{"formula": "KB3S5", "sg": "P1", "xc": "r2SCAN-L", "calculated band gap [eV]": 2.75}
{"formula": "S4 Se2 Sn2 Ti1", "sg": "Cm, #8", "xc": "HSE06+D3", "calculated band gap [eV]": 0.88}
{"formula": "Au8 In1 Sn2", "sg": "C2/m, #12", "xc": "HISS", "calculated band gap [eV]": 0.00}
{"formula": "Pt5ZnSi", "sg": "P4/mmm", "xc": "HISS+SOC", "calculated band gap [eV]": 0.00}